DFT results

* As1 Sb1 Sr3 [Pm-3m, cubic], 1 GPa: revTPSS harmonic average of the effective mass of holes over crystal directions 0.106 m0
* SnS2, sheet: HSEsol theoretical smallest valence-to-conduction band gap at the same k-point 2.686 eV
* tavorite LiHFePO5, collinear AFM, moments changing sign from one (001) plane to the next: PBE maximum local spin moment 3.992 μ_B, energy relative to the ferromagnetically initialized state -132.4 meV per Fe atom
* CoFe3 [C2/m]: MEAM (force field) (remark: doubtful) ΘD (elastic) 385.7 K
* Sc2AlN3 (scandium aluminum nitride) [P-3m1, trigonal], +1.6% strain along the [0001] axis, no transverse cell relaxation: GW (G₀W₀@PBE) theoretical band gap 1.4 eV
* InAlSb2 [R3m], -3% uniaxial strain along [0001]: PBEsol theoretical band gap 0.3 eV
* Sr2ZrTiO6 [P4/mmm], on the lattice of Ca2ZrTiO6: PBEsol theoretical band gap 1.9 eV
* InAlO3 [R3c], +1% biaxial strain in the (0001) plane: HSE06@PBE theoretical smallest valence-to-conduction band gap at the same k-point 3.926 eV